DFT results

Calculations on the vapor-phase ligand metathesis of TiBr4 with AlI3 giving TiBr3I and AlBrI2 with collision-limit rate theory on ωB97M-V//ωB97X-D3(BJ) (remark: not checked against measurements; no saddle was found, and the real rate may be far lower) yield an upper limit to log10 of the reaction efficiency k/k_coll at 100 °C (high-pressure limit) of -0.1, an upper limit to log10 of the reaction efficiency k/k_coll at 200 °C (high-pressure limit) of -0.1, an upper limit to log10 of the reaction efficiency k/k_coll at 300 °C (high-pressure limit) of -0.1 and an upper limit to log10 of the reaction efficiency k/k_coll at 400 °C (high-pressure limit) of -0.1. Calculations on the gas-phase ligand exchange Ni(CH2CHCH2)Cp + BH3 → NiHCp + BH2CH2CHCH2 with collision-limit rate theory on ωB97M-V//ωB97X-D3(BJ) (remark: not checked against measurements; no saddle was found, and the real rate may be far lower; needs a change of spin, so may be far slower) yield a log10 of an upper bound on the reaction probability per collision (100 °C, triplet path, high-pressure limit) of -7.2, a log10 of an upper bound on the reaction probability per collision (200 °C, triplet path, high-pressure limit) of -5.0, a log10 of an upper bound on the reaction probability per collision (300 °C, triplet path, high-pressure limit) of -3.6 and a log10 of an upper bound on the reaction probability per collision (400 °C, triplet path, high-pressure limit) of -2.7.